Simulation summary

- shorted metal-ferroelectric-metal structure of Pca2_1 Hf0.5Zr0.5O2(111) with Ru(0001) as top and bottom electrodes, 6 cation planes thick, ordered alloy, hcp Ru strained to fit the film, abrupt single-domain model, polarization counted from cubic fluorite, with Mo in place of all the outermost cations and 1 O added for each outermost cation at its top interface, polarized toward the top interface, at the interface that the polarization points away from: r2SCAN+rVV10 (remark: not checked against measurements; the film became distorted at an interface) areal density of contacts between oxygen in the film and ruthenium in the electrode 11.0 per nm², minimum d(O–Ru) across the interface (film O, electrode Ru) 1.97 Å, average O–Ru contact length (O in the film, Ru in the electrode) 2.17 Å, areal density of contacts between zirconium in the film and ruthenium in the electrode 17.7 per nm², minimum d(Zr–Ru) across the interface (film Zr, electrode Ru) 2.98 Å, average Zr–Ru contact length (Zr in the film, Ru in the electrode) 3.46 Å